Simulation summary

* tetragonal Sr₂MgWO₆: r²SCAN+rVV10 volume 12.2 A^3/atom